With CCSD(T)//PBE0-D3(BJ), we obtain for the gas-phase reaction Al(OEt)3 → Al(OEt)2 + OEt (remark: not checked against measurements) a BDE_298 of 484.2 kJ/mol.

Calculations on gaseous PbO⁻ (doublet, anion of: lead monoxide) with ωB97X-D3(BJ) yield a zero-point vibrational energy (ZPVE) of 0.043 eV and an ω_e of 697 cm⁻¹.